Calculated properties

Compound & Symmetry & System & Functional & Result \\
\hline
Zn₆Ga₁₀Ge₉N₂₆ & P3 & - & DFT (r2SCAN) & calculated energy gap 2.2 eV \\
Rb₃Mg₂ZnAs₃ & Pmmn & - & HSE06+D3 & calculated energy gap 1.8 eV \\
Ti2OsIr2Ge2 & I-42d & (102) surface & DFT (r2SCAN) & surface energy σ 2.0 J m⁻² \\
KBiNiO₃ & P2₁/m & (001) surface, spin-paired calculation & DFT (r2SCAN) & surface energy σ 0.0 J m⁻² \\